rhombohedral PuS (space group R3̄m) by DFT-r2SCAN => resistivity times mean free path along worst axis 247 ×10⁻¹⁶ Ω m²